| compound | space group | case | theory | result |
|---|---|---|---|---|
| cinnabar-type mercuric selenide | P3_221 | Pt on the Hg site (Pt_Hg), sublattice concentration 1/12 | r2SCAN+rVV10 | unit cell dimension a 4.226 angstrom; cell parameter along the c axis 9.839 angstrom; doped-site bond distance d_avg, averaged over the 2 nearest neighbours 2.468 angstrom; volume change per atom -3.339 % |
| intermetallic ZrCuAl2 | P4/mmm | - | r2SCAN | unit cell dimension a 4.045 angstrom; cell parameter along the c axis 3.964 angstrom |